Relaxed structures from a DFT study of a regular Si-N bond near the interface of nitrided SiO2 on the polar faces of 4H-SiC

They can include metastable forms and reference structures, such as a clean host or a free molecule. Learned potentials proposed many of the starting structures, and made any amorphous part.

A reaction's end (C83H6N14O62Si122), relaxed in HSE06:
287
Lattice="11.0972 0 0 -0.4268 11.089 0 -0.4669 -0.38 26.8402" pbc="T T T"
C 7.978 0.696 0.555
C 2.028 2.068 0.72
C 3.285 7.297 0.722
C 0.198 7.945 0.704
C 10.123 2.938 0.806
C 6.338 6.512 0.771
N 5.001 1.371 0.946
C 1.208 5.059 0.874
N 8.371 8.782 0.91
N 5.402 9.56 0.89
N 10.539 10.966 0.91
N 7.091 3.601 0.989
N 4.192 4.28 0.993
N 9.243 5.821 1.032
N 2.446 10.243 0.962
Si 9.723 1.13 1.311
Si 5.026 7.849 1.304
Si 10.042 9.285 1.312
Si 7.099 10.002 1.268
Si 1.574 0.323 1.36
Si 6.676 1.895 1.364
Si 3.757 2.585 1.376
Si 0.76 3.33 1.43
Si 8.772 4.13 1.444
Si 5.84 4.771 1.45
Si 2.943 5.513 1.434
Si 8.044 7.073 1.422
Si 1.986 8.547 1.358
Si 4.135 10.751 1.377
Si -0.166 6.246 1.482
C 9.681 1.123 3.216
C 4.993 7.763 3.213
C 1.989 8.489 3.247
C 10.124 9.23 3.221
C 7.127 10.019 3.195
C 1.576 0.371 3.252
C 6.708 1.845 3.252
C 3.712 2.581 3.269
C 0.744 3.325 3.297
C 8.829 4.077 3.308
C 5.855 4.817 3.313
C 2.88 5.555 3.301
C -0.121 6.277 3.33
C 7.978 7.048 3.293
C 4.14 10.722 3.261
Si 8.836 10.476 3.848
Si 6.275 0.128 3.883
Si 3.285 0.858 3.893
Si 0.298 1.593 3.881
Si 8.406 2.34 3.89
Si 5.426 3.078 3.901
Si 2.452 3.818 3.912
Si 10.546 4.549 3.924
Si 7.556 5.318 3.925
Si 4.583 6.052 3.909
Si 1.589 6.776 3.913
Si 9.689 7.529 3.911
Si 6.698 8.288 3.867
Si 3.709 8.994 3.871
Si 0.72 9.731 3.877
C 6.277 0.119 5.782
C 3.292 0.854 5.785
C 0.301 1.588 5.772
C 8.414 2.332 5.78
C 5.436 3.076 5.787
C 2.45 3.816 5.794
C 10.55 4.551 5.801
C 7.56 5.309 5.802
C 4.582 6.046 5.793
C 1.589 6.773 5.799
C 9.688 7.52 5.794
C 6.696 8.266 5.772
C 3.713 8.985 5.775
C 0.727 9.719 5.772
C 8.836 10.461 5.752
Si 1.583 0.351 6.388
Si 9.691 1.089 6.382
Si 6.71 1.841 6.407
Si 3.731 2.581 6.399
Si 0.738 3.315 6.395
Si 8.834 4.065 6.395
Si 5.856 4.807 6.412
Si 2.879 5.544 6.406
Si -0.127 6.286 6.401
Si 7.979 7.033 6.412
Si 4.997 7.766 6.412
Si 2.009 8.495 6.415
Si 10.118 9.24 6.405
Si 7.13 9.98 6.401
Si 4.143 10.709 6.406
C 1.59 0.338 8.267
C 9.693 1.077 8.259
C 6.712 1.838 8.295
C 3.741 2.578 8.275
C 0.742 3.31 8.275
C 8.83 4.065 8.265
C 5.856 4.801 8.299
C 2.886 5.538 8.284
C -0.13 6.287 8.276
C 7.982 7.024 8.305
C 4.998 7.754 8.303
C 2.011 8.487 8.312
C 10.123 9.236 8.299
C 7.13 9.97 8.295
C 4.144 10.701 8.303
Si 10.095 2.811 8.84
Si 7.99 0.603 8.92
Si 5.004 1.339 8.921
Si 2.044 2.05 8.864
Si 7.134 3.568 8.919
Si 4.157 4.299 8.926
Si 1.168 5.07 8.864
Si 9.268 5.781 8.912
Si 6.275 6.524 8.939
Si 3.296 7.256 8.94
Si 0.299 7.999 8.938
Si 8.416 8.748 8.931
Si 5.425 9.469 8.938
Si 2.436 10.208 8.942
Si -0.538 10.958 8.919
C 2.06 2.032 10.721
C 10.087 2.802 10.684
C 1.172 5.075 10.721
C -0.1 -0.127 10.821
C 7.993 0.602 10.816
C 5.003 1.331 10.812
C 7.142 3.567 10.812
C 4.169 4.292 10.829
C 9.269 5.772 10.807
C 6.278 6.521 10.842
C 3.292 7.239 10.846
C 0.292 7.99 10.849
C 8.421 8.751 10.825
C 5.42 9.453 10.841
C 2.434 10.194 10.856
Si 0.738 3.297 11.094
Si 9.714 1.111 11.409
Si 6.705 1.842 11.422
Si 3.721 2.564 11.428
Si 8.869 4.031 11.401
Si 2.865 5.498 11.432
Si -0.125 6.244 11.444
Si 7.996 7.019 11.43
Si 7.125 9.97 11.447
Si 1.6 0.361 11.482
Si 5.883 4.794 11.473
Si 4.988 7.729 11.499
Si 2.004 8.459 11.474
Si 10.125 9.253 11.462
Si 4.149 10.696 11.45
C 0.736 3.271 12.816
C 9.73 1.131 13.303
C 6.689 1.853 13.29
C 3.709 2.573 13.336
C 8.908 4.006 13.305
C 2.851 5.444 13.345
C 8.008 7.028 13.296
C 7.112 9.977 13.334
C 4.145 10.685 13.335
C 5.937 4.803 13.404
C -0.141 6.206 13.383
C 4.964 7.701 13.445
C 1.994 8.433 13.383
C 10.121 9.281 13.366
C 1.606 0.37 13.465
Si 0.36 1.78 13.846
Si 2.225 3.663 13.8
Si -0.387 4.321 13.826
Si 6.259 0.136 13.942
Si 8.414 2.322 13.888
Si 7.723 5.302 13.942
Si 1.564 6.662 13.931
Si 8.806 10.523 13.932
Si 3.347 0.858 13.983
Si 5.438 3.096 13.982
Si 4.569 5.923 14.018
Si 9.682 7.558 13.951
Si 6.714 8.232 13.974
Si 3.688 8.982 13.984
Si 0.729 9.688 14.049
C 0.724 3.217 15.126
O 8.398 2.181 15.522
H 1.194 5.054 15.48
O 8.16 5.396 15.523
H 6.741 8.227 15.454
O 3.641 0.974 15.605
O 3.511 9.146 15.604
O 8.544 10.734 15.559
N 6.3 0.407 15.684
N 5.383 3.085 15.744
O 4.476 5.623 15.679
N 1.582 5.985 15.672
N 9.553 7.76 15.652
H 2.579 5.843 15.839
N 0.751 9.364 15.762
Si 7.926 0.76 16.175
H 0.696 3.189 16.215
Si 5.049 1.452 16.3
Si 9.177 6.272 16.467
Si 2.245 8.975 16.626
Si 5.043 4.467 16.735
Si -0.611 8.791 16.685
O 10.557 5.523 16.821
H 3.312 7.037 17.264
Si 0.905 6.423 17.354
N 2.407 7.464 17.398
O 6.156 5.215 17.645
O 7.926 0.935 17.744
O 8.315 6.726 17.727
O 0.017 7.748 17.73
O 9.806 9.772 17.79
O 4.877 1.517 17.913
O 3.96 3.928 17.854
O 2.229 9.923 17.927
Si 6.968 6.343 18.49
O 6.113 7.704 18.648
O 0.546 0.564 18.843
Si 4.051 2.607 18.822
O 1.135 5.652 18.792
O 2.6 2.044 19.217
Si 10.127 10.508 19.2
Si 7.716 0.451 19.263
O 6.176 10.357 19.296
Si 2.443 9.169 19.385
O 3.993 8.798 19.583
Si 5.584 8.874 19.636
O 9.148 -0.063 19.741
Si 1.793 0.814 19.859
O 7.49 5.785 19.905
O 1.457 8.007 20.002
O 7.46 1.788 20.13
Si 0.704 6.536 20.089
O 4.785 2.883 20.225
O 10.156 6.358 20.215
O 2.244 10.576 20.221
O -0.384 9.825 20.584
Si 8.851 5.554 20.763
O 9.008 3.924 20.876
O 6.041 8.491 21.132
O 1.111 1.045 21.333
Si 8 2.735 21.343
O 1.232 5.87 21.46
Si 5.215 2.678 21.768
Si 0.136 10.686 21.885
O 6.647 3.411 21.951
O 7.516 10.443 22.072
O 5.478 1.133 22.191
O 8.541 6.121 22.233
O 8.716 1.812 22.472
Si 6.524 9.235 22.463
O 4.051 3.193 22.755
O 1.233 9.952 22.832
O 10.427 -0.144 22.872
Si 8.902 0.283 22.977
Si 1.313 5.864 23.05
O 5.292 9.862 23.291
O 7.299 8.185 23.369
O 1.87 4.43 23.504
Si 7.709 6.644 23.482
O 2.352 6.995 23.526
Si 5.26 0.292 23.554
O 6.381 5.744 23.695
O 3.692 0.294 23.834
O -0.088 6.136 23.791
Si 3.203 3.71 24.022
Si 2.03 10.412 24.158
O 8.482 -0.024 24.528
O 6.073 0.918 24.832
O 4.185 4.73 24.805
O 8.627 6.608 24.797
O 4.604 7.365 24.77
Si 3.012 7.603 24.847
Si 5.291 5.898 24.861
O 2.614 9.143 24.953
O 1.514 0.178 25.145
O 2.642 2.59 25.052
Si 10.093 6.072 25.115
O -0.044 2.214 25.222
O 8.276 2.341 25.353
Si 7.556 0.867 25.516
O 9.913 4.492 25.481
Si 1.433 1.7 25.678
Si 9.721 2.923 25.826
O 6.124 5.864 26.238
O 2.52 6.779 26.161
O -0.315 7.142 26.158
H 0.775 4.692 26.624
